Computed values

crystal	space group	case	theory	remark	result
reaction Ru(C6H6)(tmm)(g) + 10 HCOOH(g) → Ru(s) + 20 CO(g) + 16 H2(g)	-	tmm: trimethylenemethane	ωB97M(2) with measured sublimation enthalpies	the same calculation in ωB97M-V missed its lab check	reaction enthalpy at 298 K 14.01 eV
amorphous SiOCN with 11 at.% H (Si40O40N18C10H14 model)	-	reaction Si-C + NH3 → Si-NH2 + H-C of one molecule with one Si-C bond, at one 1.86 Å bond picked as typical, with the attacked Si bonded to 2 O, 1 N and 1 C, and the leaving C to 2 H and 2 Si at angles of 109°, 110° and 112° to the bond	r2SCAN+rVV10	this method missed its lab check on reaction energies; the glass is a bond-switching model	free energy of reaction (each gas at 1 bar, 25 °C) 0.99 eV; free energy of reaction (each gas at 1 bar, 400 °C) 1.59 eV; free energy of reaction (each gas at 1 bar, 900 °C) 2.34 eV
initially clean anatase TiO2(101) after adsorption of 2.6 HF/nm²	-	1.16 nm² cell	r2SCAN+rVV10	-	highest occupied level of the slab (relative to vacuum) -7.78 eV; lowest unoccupied level of the slab (relative to vacuum) -5.03 eV
amorphous oxide with a metal composition of In:Ga:Zn = 3:1:2	-	O atom (bonded to 2 In and 2 Zn; 2.22 Å from the defect) at interstitial H (charge -1; as a hydroxyl; nearest metals Zn at 2.4 Å, Zn at 2.4 Å, In at 2.6 Å, In at 2.7 Å and In at 2.9 Å)	r2SCAN meta-GGA	such values missed their lab check; a learned potential made the glass; the structure isn't a minimum in HSE06; it may ionize in a larger cell; metals trap two of the electrons, and in HSE06 such forms are almost never as stable as charge +1; includes a lasting rearrangement of the glass	quadrupole coupling C_Q of ¹⁷O -1.65 MHz; field-gradient asymmetry η 0.46
a-InGaZnO4 (low density, 5.53 g/cc)	-	In atom (with a share of the trapped electrons; neighbours O at 2.09, 2.11, 2.23 and 2.39 Å; nearest metal In at 2.87 Å; 3.2 Å from the defect) at interstitial H (charge -1; as a hydroxyl; nearest metals Ga at 2.3 Å, Zn at 2.6 Å, In at 2.8 Å, In at 2.8 Å and Zn at 2.9 Å)	HSE06 on r2SCAN geometries	such values missed their lab check, which had only other elements; a learned potential made the glass; it may ionize in a larger cell; metals trap two of the electrons, and in HSE06 such forms are almost never as stable as charge +1; includes a lasting rearrangement of the glass	quadrupole coupling C_Q of ¹¹⁵In 351 MHz; field-gradient asymmetry η 0.78
amorphous oxide with a metal composition of In:Ga:Zn = 2:1:1	-	O atom (neighbours Ga at 1.84 Å (which has 4 O), Zn at 1.92 Å (4 O), In at 2.17 Å (6 O), In at 2.59 Å (5 O); 2.63 Å from the defect) at an O vacancy (charge 0; the missing O was bonded to 2 In and 1 Ga; nearest metals In at 1.6 Å, In at 1.8 Å, In at 2.7 Å, Ga at 2.8 Å and Ga at 3.4 Å)	LAK on r2SCAN geometries	such values missed their lab check; a learned potential made the glass	quadrupole coupling C_Q of ¹⁷O -2.18 MHz; field-gradient asymmetry η 0.79
α-quartz silicon(IV) oxide	P3_221, no. 154	C-F pair (C(O)–F(i)), charge -1, C1 symmetry	r2SCAN meta-GGA	-	bond length F-C (at the defect) 1.456 Å; net spin moment 0 μB
the gas-phase ion-pair formation e⁻ + SH(NEtMe) → S(NEtMe)⁺ + H⁻ + e⁻	-	-	PBE0-D3(BJ)//ωB97X-D3(BJ)	not checked against measurements	thermochemical threshold energy at 0 K 9.86 eV
the reaction CHNHCHC* → CCHNHC* + H* on Ni(111)	-	-	optB88-vdW//rev-vdW-DF2	not checked against measurements	reaction energy (each species adsorbed separately) -0.26 eV
BCl3 on the fully Si–H terminated 4H-SiC(0001) surface	-	coverage 1.02 per nm², intact	ωB97M-V//r2SCAN+rVV10	not checked against measurements	adsorption energy (negative if bound) -0.34 eV
a-Si2N2O slab carrying 1.7 NH2, 3.4 OH and 3.4 NH per nm² of surface	-	etch step (*NH)2(*O)Si(OH) + HF(g) → (*NH)2(*O)SiF + H2O(g) (HF replacing OH), at the Si that starts bonded to O at 1.62, O at 1.66, N at 1.70 and N at 1.73 Å, whose 1.62 Å bond breaks, 1.18 nm² cell	HSE06-D3(BJ)//r2SCAN+rVV10	not checked against measurements; its edge-sharing tetrahedra may be unusually reactive; one patch of a glass that a learned potential made; one site of one small amorphous model; the surface is metastable, as it has a lower form	reaction energy (from the separated reactants to the separated products) -0.24 eV; reaction energy (from the separated reactants to the adsorbed products, before desorption) -0.65 eV; desorption energy of the gaseous product 0.41 eV
the reaction cyclo[CH(SiI)CHCHCHCH]* → cyclo[CH(Si)CHCHCHCH]* + I* on Ni/Si-terminated NiSi(111)	-	-	rev-vdW-DF2	the surface itself rearranges	I-Si distance in the transition state (breaking bond) 3.07 Å; magnitude of the transition state's imaginary frequency (rigid slab) 31 cm-1; net Bader charge on the adsorbate in the transition state -2.03 e; zero-point correction to the forward barrier -0.02 eV
gas-phase dissociative ionization e⁻ + SiH(OEt)3 → Si(OEt)3⁺ + H + 2 e⁻	-	-	B2GP-PLYP-D3(BJ)//ωB97X-D3(BJ)	not checked against measurements	thermochemical threshold energy at 0 K 9.76 eV
amorphous oxide with a metal composition of In:Ga:Zn = 1:1:4	-	O atom (bonded to 1 In and 3 Zn; 2.70 Å from the defect) at interstitial H (charge -1; as H on metal; nearest metals Zn at 1.7 Å, Zn at 1.8 Å, Zn at 2.4 Å, Zn at 2.6 Å and Zn at 2.6 Å)	r2SCAN meta-GGA	such values missed their lab check; a learned potential made the glass; usually not the lowest form at this charge	quadrupole coupling C_Q of ¹⁷O 3.32 MHz; field-gradient asymmetry η 0.56
gas-phase dissociative ionization e⁻ + SnMe2(OMe) → SnMe2⁺ + OCH3 + 2 e⁻	-	-	PBE0-D3(BJ)//ωB97X-D3(BJ)	not checked against measurements	thermochemical threshold energy at 0 K 9.73 eV
reactant complex of the gas-phase abstraction Co(tmeda)Cl2 + SiH3 → Co(tmeda)Cl + SiH3Cl	-	triplet; tmeda: tetramethylethylenediamine	ωB97X-D3(BJ)	spin-contaminated	Co-Cl distance (bond that the reaction breaks) 2.21 Å; Co-Cl Mayer bond order (bond that the reaction breaks) 0.81; Si-Cl distance (bond that the reaction forms) 2.87 Å; Si-Cl Mayer bond order (bond that the reaction forms) 0.13